Calculated properties

Crystal	Case	Theory	Remark	Transition level above valence band of 4H-SiC (+1/0) [eV]
interstitial H near the interface of SiO2 on the polar faces of 4H-SiC	1.0 Å into the 4H-SiC from interface 1, the Si face, (0001), of 4H-SiC against SiO2, bonded to 1 C + 1 Si at charge +1, bonded to 3 Si at charge -1	r²SCAN	one site in one model; a metastable level in HSE06; the same calculation in HSE06 missed its lab check	2.04